| crystal | case | theory | remark | surface density of contacts between the film's Y and the electrode's Zr [per nm²] | min. contact length (film Y to electrode Zr) [Å] | average contact length d_avg from yttrium in the film to zirconium in the electrode [Å] |
|---|---|---|---|---|---|---|
| a shorted capacitor of wurtzite Al0.75Y0.25N (0001) between Zr-ended ZrN(111) electrodes | 8 cation planes thick, ordered alloy with zigzag chains of the rarer cation, rock-salt ZrN strained to fit the film, abrupt single-domain model, at the interface that the polarization points away from | r2SCAN+rVV10 | not checked against measurements | 8.1 | 3.14 | 3.19 |